DFT results

Task: estimate the SevenNet-0+D3(BJ) (machine-learned potential) result for BrI3In4O4 in Cm.
Answer: formation energy per atom -1.32 eV/atom

Q: What does PBEsol give for NaORb5STe in P4mm?
A: The formation energy per atom is -0.97 eV/atom.

Task: estimate the r2SCAN+SOC result for Se5Sn6Te in C2/m (remark: doubtful: it includes the strain energy of another functional's geometry).
Answer: formation energy per atom -0.37 eV/atom

Task: estimate the vdW-DF2 result for MgPbS3Se3Sn4 in P2/m.
Answer: formation energy per atom -0.68 eV/atom

Q: What does PBEsol give for Hf2Pt2ZnHg in C2/m?
A: The formation energy per atom is -0.76 eV/atom.

Task: estimate the PET-MAD-S 1.6 (machine-learned potential) result for FrAg3S2 in P-3m1 (remark: doubtful: it relaxed to a cell whose proportions differ from the given one's by over 8%).
Answer: formation energy per atom -0.50 eV/atom

Q: What does TM give for PtSe in R3m?
A: The formation energy per atom is -0.08 eV/atom.

Q: What does OFR2 give for Zr3CuAl3Si2 in P-62m (remark: doubtful: it includes the strain energy of another functional's geometry)?
A: The formation energy per atom is -0.65 eV/atom.

Task: estimate the RPA@r2SCAN result for BaGeIn in P3m1.
Answer: formation energy per atom -0.53 eV/atom

Q: What does LDA give for CdZn5Se6 in R3m (remark: doubtful: it includes the strain energy of another functional's geometry)?
A: The formation energy per atom is -0.55 eV/atom.

Task: estimate the r2SCAN+D3(BJ) result for Zr2SiAsTe2 in P-4m2.
Answer: formation energy per atom -0.99 eV/atom

Task: estimate the HSE06 result for BaBi2S4 in Cmcm.
Answer: formation energy per atom -0.94 eV/atom

Task: estimate the r²SCAN result for ordered Ta0.5Nb0.5Pt4 in P4/m.
Answer: formation energy per atom -0.58 eV/atom

Task: estimate the TM result for CuInY in P-62m.
Answer: formation energy per atom -0.47 eV/atom

Task: estimate the WC result for BiBr3Sr3 in Pm-3m.
Answer: formation energy per atom -1.80 eV/atom

Q: What does PBEsol+D3(BJ) give for GaGeKS4 in I-4?
A: The formation energy per atom is -0.87 eV/atom.

Task: estimate the r2SCAN+D3(BJ)-ATM result for Ag2Ga2SSe3 in C2 (remark: doubtful: it includes the strain energy of another functional's geometry).
Answer: formation energy per atom -0.57 eV/atom

Q: What does LDA give for Cu3Ge2SiY3 in P-62m?
A: The formation energy per atom is -0.71 eV/atom.

Task: estimate the r²SCAN result for Cd3Hg3SSe2Te3 in Cm.
Answer: formation energy per atom -0.43 eV/atom

Q: What does PBEsol give for AuBiGe in P3m1?
A: The formation energy per atom is 0.04 eV/atom.

Task: estimate the r²SCAN result for MgV2Ga4 in I4/mmm.
Answer: formation energy per atom -0.22 eV/atom

Q: What does r2SCAN+rVV10 give for Ra4AsP3H4 in R3m (remark: doubtful: it includes the strain energy of another functional's geometry)?
A: The formation energy per atom is -0.82 eV/atom.

Q: What does AM05 give for Co6ZnGaSi4 in P6/mmm (remark: doubtful: it includes the strain energy of another functional's geometry)?
A: The formation energy per atom is -0.45 eV/atom.

Q: What does PET-OMat-S (machine-learned potential) give for AlCoIrSc in F-43m?
A: The formation energy per atom is -0.76 eV/atom.

Task: estimate the BEEF-vdW result for AsGa4In2N4Sb in C2.
Answer: formation energy per atom -0.02 eV/atom

Q: What does HSE06 give for Rb3KO2 in P-4m2?
A: The formation energy per atom is -0.90 eV/atom.

Task: estimate the PBEsol result for TiZrSnC in P-6m2.
Answer: formation energy per atom -0.83 eV/atom

Q: What does HSE06 give for AgAl2BaSi in Imm2 (remark: doubtful: it includes the strain energy of another functional's geometry)?
A: The formation energy per atom is -0.30 eV/atom.

Q: What does r²SCAN give for Ag2MgSiTe4 in I-42m?
A: The formation energy per atom is -0.33 eV/atom.

Q: What does PET-OMat-S (machine-learned potential) give for ordered Sn0.25Si0.75 in Pmmn?
A: The formation energy per atom is 0.10 eV/atom.

Task: estimate the PBEsol+D3 result for C2NaSe2 in C2/m.
Answer: formation energy per atom 0.19 eV/atom

Task: estimate the r²SCAN result for HfN2SeZr in C2/m.
Answer: formation energy per atom -1.88 eV/atom